First-principles data

According to r2SCAN meta-GGA, Ba3Ag4Au4 (Immm) has a volume of 26.9 Å³ per atom.

At the r2SCAN meta-GGA level, Mg6Pd5Sn (Immm, orthorhombic) shows a volume of 16.7 Å³ per atom.

According to HSE06 hybrid DFT, K2SnCl4·H2O (Pnma, orthorhombic) has a computed E_gap of 4.70 eV.

At the r2SCAN meta-GGA level, RaSr2In6O12 (P-6, hexagonal) shows a formation energy of -2.18 eV/atom.

According to r²SCAN+rVV10, HfNI (R-3m) has an average Bader volume of Hf of 11.6 Å³, an average Bader volume of N of 13.7 Å³ and an average Bader volume of I of 36.4 Å³.

According to r2SCAN meta-GGA, BaCu3Zn9 (C2/m, monoclinic) has a small-sphere absorption in water over the 400–700 nm range of 14 μm²/μm³ and a small-sphere absorption in water over the 700–1350 nm range of 3.2 μm²/μm³.

According to r²SCAN+rVV10, BaCaAuTe3 (Cmcm) has a DOS at E_F of 0.53 per eV per atom.

According to r2SCAN meta-GGA, Na2CuF4 (P2_1/c, monoclinic) has a hole effective mass at 17° from [101] of 38 m0.

According to r²SCAN+rVV10, Tl2GeAs2Te6 (P-3, trigonal) has an average Bader charge of Tl of 0.47 e, an average Bader charge of Ge of 0.53 e, an average Bader charge of As of 0.03 e and an average Bader charge of Te of -0.26 e.

According to r2SCAN meta-GGA, NiCu4Ga (C2/m, monoclinic) has an unscreened intraband plasma energy of 6.46 eV, a minimum principal-axis bare plasma energy ħω_p,min of 6.07 eV, an energy of the lowest plasmon mode of 11.96 eV, a −ε_1/ε_2 at 633 nm of 0.70, a solar absorptance α_s (opaque) of 28 % and a luminous transmittance of a 10 nm thick film of 28 %.

According to r²SCAN+rVV10 shifted to the HSE06 gap, C5H8AgBrN2 (C2/c, monoclinic) has a long-wavelength index of refraction of 1.75, an electronic dielectric constant of 3.05, a RI at 589 nm of 1.78, a Δn(λ → ∞) of 0.080, a birefringence (λ = 589 nm) of 0.081 and a V-number of 31.

According to r2SCAN meta-GGA, Ca3Cu2Al2 (Pbcm, orthorhombic) has a formation energy of -0.24 eV/atom.

According to r2SCAN meta-GGA, Gd3Y13O24 (C2, monoclinic) has a C46 of -0.1 GPa.

According to r²SCAN+rVV10, Ag3SiSe4 (I-42m) has a Si-site V_zz of 0.04 ×10²¹ V/m², a Se-site V_zz of 20.1 ×10²¹ V/m² and an asymmetry parameter of the electric field gradient at Se of 0.03.

According to r²SCAN shifted to the HSE06 gap, GeSi (P-6m2) has a long-wavelength index of refraction of 3.48, an electronic dielectric constant of 12.1, a RI at 589 nm of 4.06, a Δn(λ → ∞) of 0.148, a birefringence (λ = 589 nm) of 0.291 and a threshold energy for direct absorption of 1 per micrometer of 2.30 eV.

According to r2SCAN meta-GGA, Y4CoRh3 (P4/mmm, tetragonal) has an Im ε_inter at ħω = 0.5 eV of 68, an Im ε_inter at ħω = 0.75 eV of 41, an Im ε_inter at ħω = 1 eV of 33, an Im ε_inter at ħω = 1.25 eV of 25, an Im ε_inter at ħω = 1.5 eV of 20 and an Im ε_inter at ħω = 2 eV of 11.

At the r²SCAN+rVV10 level, Cs2NaAlBr6 (P-3m1) shows a formation energy of -1.73 eV/atom.

According to r2SCAN meta-GGA, ScMnPdPt (F-43m) has a computed band-gap energy (incl. SOC) of 0.00 eV.

At the r2SCAN meta-GGA level, Sr2Ag4SnGe3 (P-4m2, tetragonal) shows a closest Ag–Ge contact distance of 2.56 angstrom, a closest Ag–Sn contact distance of 2.78 angstrom and a closest Sr–Ge contact distance of 3.39 angstrom.

According to r²SCAN+rVV10, C22H24Cl2Cu2F2N4O12 (P-1, triclinic) has an electron density-of-states effective mass of 20 m0, an effective density of states at the conduction band edge at room temperature of 2.3e+21 cm^-3, a separation between the lowest conduction band and the next one of the same spin of 0.23 eV, a density of states effective mass of holes of 19 m0, an effective density of states in the valence band at room temperature of 2.1e+21 cm^-3 and an energy separation to the next valence band of the same spin of 0.20 eV.

At the r²SCAN+rVV10 level, C4H6Cl4Cu4N4 (P21/c) shows an electron density-of-states effective mass of 8.0 m0, an effective density of states at the conduction band edge at room temperature of 5.6e+20 cm^-3, a spacing of the two lowest CBs of 0.00 eV, a hole effective mass of 4.5 m0, a density of states effective mass of holes of 4.6 m0 and an effective density of states in the valence band at room temperature of 2.4e+20 cm^-3.

At the r2SCAN meta-GGA level, Li3LaBi2S6 (C2/m, monoclinic) shows an energy spacing of the two uppermost valence bands of 0.65 eV.

At the r2SCAN meta-GGA level, SrMnO2I (Cmcm, orthorhombic) shows a mean atomic spin moment of manganese including its induced spin density of 3.95 Bohr magnetons.

According to r2SCAN meta-GGA, CaMgGa (Pmmn, orthorhombic) has a free-carrier plasma frequency of 4.15 eV, a Fermi-surface rms average of v_F of 6.28 ×10⁵ m/s, a ρ·λ of 19.6 ×10⁻¹⁶ Ω m², a plasma frequency along the direction where it is lowest of 1.57 eV, a highest plasma frequency ω_p in any direction of 5.74 eV and a product of resistivity and electron mean free path along the most favourable axis of 11.8 ×10⁻¹⁶ Ω m².

At the r2SCAN meta-GGA level, Sr7Ge6 (Pnma, orthorhombic) shows a N_4d(E_F) of Sr in states/(eV·Sr atom) of 0.29, a N_4s(E_F) of Ge in states/(eV·Ge atom) of 0.006 and a N_4p(E_F) of Ge in states/(eV·Ge atom) of 0.44.

At the r2SCAN meta-GGA level, LaTiGe3 (P63/mmc) shows a modulus of the titanium nuclear quadrupole coupling e²Qq/h of 14.7 MHz, a highest nuclear quadrupole resonance frequency of titanium of 3.15 MHz, a Ge-site V_zz of -3.70 ×10²¹ V/m², an asymmetry parameter of the electric field gradient at Ge of 0.31, a modulus of the germanium nuclear quadrupole coupling e²Qq/h of 17.5 MHz and a highest nuclear quadrupole resonance frequency of germanium of 2.90 MHz.

At the r2SCAN meta-GGA level, YSc2N (R-3m, rhombohedral) shows an ε′(633 nm) of -3.4 and an imaginary part of the dielectric function at 633 nm of 11.

At the r²SCAN+U level, Cs2RbCeF6 (P2_1/c, monoclinic) shows a closest Ce–F contact distance of 2.30 angstrom, a closest Rb–F contact distance of 2.75 angstrom and a closest Cs–F contact distance of 2.98 angstrom.

At the r²SCAN+rVV10 level, CaMgSnAs2 (Cmc21) shows a C11 of 99.0 GPa, a C12 of 28.4 GPa, a C13 of 20.7 GPa, a C22 of 66.5 GPa, a C23 of 31.8 GPa and a C33 of 72.1 GPa.

According to r2SCAN meta-GGA, ThCN (C2/m, monoclinic) has an electron density-of-states effective mass of 5.4 m0, an effective density of states at the conduction band edge at room temperature of 3.2e+20 cm^-3, a spacing of the two lowest CBs of 0.59 eV, a hole effective mass of 1.0 m0, a density of states effective mass of holes of 3.5 m0 and an effective density of states in the valence band at room temperature of 1.7e+20 cm^-3.

At the r2SCAN meta-GGA level, Nb12Ga3Si (Pmmm, orthorhombic) shows a DOS at E_F of 1.42 per eV per atom.

According to r2SCAN meta-GGA, Cs2PaNp3O12 (P-1) has a magnetization M of 0.11 μB/atom.